| Compound | Space group | Method | Heat of formation [eV per atom] | measured |
|---|---|---|---|---|
| D03 Mg₃La | - | PET-OMAD-S (machine-learned potential) | -0.08 | formation enthalpy -12.9 kcal/mol (298 K) |
| ordered Cs₀.₅K₁.₅Ag₂TiTe₄ | Amm2 | PET-OMat-S+D3(BJ) (machine-learned potential) | -0.66 | - |
| BiInSe₃ | C2/m | LDA | -0.41 | - |
| SnGe₂S₆ | C2 | MACE-MPA-0+D3(BJ) (machine-learned potential) | -0.37 | - |